| compound | symmetry | system | theory | median free path (heat carriers) [nm] | median speed (heat carriers) [km/s] | median lifetime (heat carriers) [ps] |
|---|---|---|---|---|---|---|
| orthorhombic MgZnV₄O₁₀ | Amm2 | at 600 K | r²SCAN+U | 5.3 | 3.2 | 1.7 |